Calculated properties

Within PET-OMat, harmonic, on a structure that the potential relaxed and DFT didn't, orthorhombic BiCuNi2O6 [Pnnm] is found to have a lowest zone-center optical phonon frequency (MLIP, imaginary shown as negative) of 57 cm⁻¹, a MLIP highest zone-center phonon frequency without the non-analytical correction of 713 cm⁻¹, a MLIP-predicted frequency of the softest cell-doubling mode (negative for an unstable mode) of 35 cm⁻¹, an imaginary soft-mode frequency from an ML potential (most negative value, 0 if none) of 0 cm⁻¹, a highest phonon wavenumber calculated with a machine-learning force field of 713 cm⁻¹ and a mean phonon frequency ⟨ω⟩ (MLIP) of 329 cm⁻¹. orthorhombic Co4Si3 [Pnma] was studied in PET-OMat, harmonic, on a structure that the potential relaxed and DFT didn't, where its lowest zone-center optical phonon frequency (MLIP, imaginary shown as negative) equals 44 cm⁻¹, its MLIP highest zone-center phonon frequency without the non-analytical correction equals 403 cm⁻¹, its MLIP-predicted frequency of the softest cell-doubling mode (negative for an unstable mode) equals 25 cm⁻¹, its imaginary soft-mode frequency from an ML potential (most negative value, 0 if none) equals 0 cm⁻¹, its highest phonon wavenumber calculated with a machine-learning force field equals 411 cm⁻¹ and its mean phonon frequency ⟨ω⟩ (MLIP) equals 244 cm⁻¹. Within PET-MAD, harmonic, on a structure that the potential relaxed and DFT didn't, monoclinic BiSc2O5 [P2_1/c] is found to have a lowest zone-center optical phonon frequency (MLIP, imaginary shown as negative) of 32 cm⁻¹, a MLIP highest zone-center phonon frequency without the non-analytical correction of 678 cm⁻¹, a MLIP-predicted frequency of the softest cell-doubling mode (negative for an unstable mode) of 18 cm⁻¹, an imaginary soft-mode frequency from an ML potential (most negative value, 0 if none) of 0 cm⁻¹, a highest phonon wavenumber calculated with a machine-learning force field of 706 cm⁻¹ and a mean phonon frequency ⟨ω⟩ (MLIP) of 333 cm⁻¹. tetragonal NiIn2O5 [P4_2/mbc] was studied in PET-MAD, harmonic, on a structure that the potential relaxed and DFT didn't, where its lowest zone-center optical phonon frequency (MLIP, imaginary shown as negative) equals -18 cm⁻¹, its MLIP highest zone-center phonon frequency without the non-analytical correction equals 725 cm⁻¹, its MLIP-predicted frequency of the softest cell-doubling mode (negative for an unstable mode) equals -25 cm⁻¹, its imaginary soft-mode frequency from an ML potential (most negative value, 0 if none) equals -25 cm⁻¹ and its highest phonon wavenumber calculated with a machine-learning force field equals 725 cm⁻¹. monoclinic TaN2 [C2/m] was studied in PET-MAD, harmonic, on a structure that the potential relaxed and DFT didn't, where its lowest zone-center optical phonon frequency (MLIP, imaginary shown as negative) equals -86 cm⁻¹, its MLIP highest zone-center phonon frequency without the non-analytical correction equals 2391 cm⁻¹, its MLIP-predicted frequency of the softest cell-doubling mode (negative for an unstable mode) equals -111 cm⁻¹, its imaginary soft-mode frequency from an ML potential (most negative value, 0 if none) equals -111 cm⁻¹ and its highest phonon wavenumber calculated with a machine-learning force field equals 2391 cm⁻¹. orthorhombic AlO(NO3) [Pca2_1] was studied in PET-MAD, harmonic, on a structure that the potential relaxed and DFT didn't, where its lowest zone-center optical phonon frequency (MLIP, imaginary shown as negative) equals 70 cm⁻¹, its MLIP highest zone-center phonon frequency without the non-analytical correction equals 1746 cm⁻¹, its MLIP-predicted frequency of the softest cell-doubling mode (negative for an unstable mode) equals 33 cm⁻¹, its imaginary soft-mode frequency from an ML potential (most negative value, 0 if none) equals 0 cm⁻¹, its highest phonon wavenumber calculated with a machine-learning force field equals 1751 cm⁻¹ and its mean phonon frequency ⟨ω⟩ (MLIP) equals 564 cm⁻¹. monoclinic Ag2Be2SnS5 [Pc] was studied in PET-MAD, harmonic, on a structure that the potential relaxed and DFT didn't, where its lowest zone-center optical phonon frequency (MLIP, imaginary shown as negative) equals 27 cm⁻¹, its MLIP highest zone-center phonon frequency without the non-analytical correction equals 589 cm⁻¹, its MLIP-predicted frequency of the softest cell-doubling mode (negative for an unstable mode) equals 16 cm⁻¹, its imaginary soft-mode frequency from an ML potential (most negative value, 0 if none) equals 0 cm⁻¹, its highest phonon wavenumber calculated with a machine-learning force field equals 602 cm⁻¹ and its mean phonon frequency ⟨ω⟩ (MLIP) equals 248 cm⁻¹. Within PET-MAD, harmonic, on a structure that the potential relaxed and DFT didn't, orthorhombic CuTiO2 [Pmma] is found to have a lowest zone-center optical phonon frequency (MLIP, imaginary shown as negative) of 12 cm⁻¹, a MLIP highest zone-center phonon frequency without the non-analytical correction of 731 cm⁻¹, a MLIP-predicted frequency of the softest cell-doubling mode (negative for an unstable mode) of 6 cm⁻¹, an imaginary soft-mode frequency from an ML potential (most negative value, 0 if none) of 0 cm⁻¹, a highest phonon wavenumber calculated with a machine-learning force field of 802 cm⁻¹ and a mean phonon frequency ⟨ω⟩ (MLIP) of 319 cm⁻¹. Within PET-MAD, harmonic, on a structure that the potential relaxed and DFT didn't, rhombohedral Y2ZnAs2Se [R3m] is found to have a lowest zone-center optical phonon frequency (MLIP, imaginary shown as negative) of 65 cm⁻¹, a MLIP highest zone-center phonon frequency without the non-analytical correction of 232 cm⁻¹, a MLIP-predicted frequency of the softest cell-doubling mode (negative for an unstable mode) of 28 cm⁻¹, an imaginary soft-mode frequency from an ML potential (most negative value, 0 if none) of 0 cm⁻¹, a highest phonon wavenumber calculated with a machine-learning force field of 241 cm⁻¹ and a mean phonon frequency ⟨ω⟩ (MLIP) of 143 cm⁻¹. Within PET-OMat, harmonic, on a structure that the potential relaxed and DFT didn't, tetragonal VCu2Zn [P4/mmm] is found to have a lowest zone-center optical phonon frequency (MLIP, imaginary shown as negative) of 24 cm⁻¹, a MLIP highest zone-center phonon frequency without the non-analytical correction of 281 cm⁻¹, a MLIP-predicted frequency of the softest cell-doubling mode (negative for an unstable mode) of 12 cm⁻¹, an imaginary soft-mode frequency from an ML potential (most negative value, 0 if none) of 0 cm⁻¹, a highest phonon wavenumber calculated with a machine-learning force field of 290 cm⁻¹ and a mean phonon frequency ⟨ω⟩ (MLIP) of 167 cm⁻¹. Within PET-OMat, harmonic, on a structure that the potential relaxed and DFT didn't, La2FeS4 [I-4m2] is found to have a lowest zone-center optical phonon frequency (MLIP, imaginary shown as negative) of 61 cm⁻¹, a MLIP highest zone-center phonon frequency without the non-analytical correction of 296 cm⁻¹, a MLIP-predicted frequency of the softest cell-doubling mode (negative for an unstable mode) of 33 cm⁻¹, an imaginary soft-mode frequency from an ML potential (most negative value, 0 if none) of 0 cm⁻¹, a highest phonon wavenumber calculated with a machine-learning force field of 296 cm⁻¹ and a mean phonon frequency ⟨ω⟩ (MLIP) of 175 cm⁻¹. monoclinic BaV2O2F8 [P2] was studied in a learned potential, harmonic, on a structure that the potential relaxed and DFT didn't, where its lowest zone-center optical phonon frequency (MLIP, imaginary shown as negative) equals -57 cm⁻¹, its MLIP highest zone-center phonon frequency without the non-analytical correction equals 1093 cm⁻¹, its MLIP-predicted frequency of the softest cell-doubling mode (negative for an unstable mode) equals -57 cm⁻¹, its imaginary soft-mode frequency from an ML potential (most negative value, 0 if none) equals -57 cm⁻¹ and its highest phonon wavenumber calculated with a machine-learning force field equals 1093 cm⁻¹.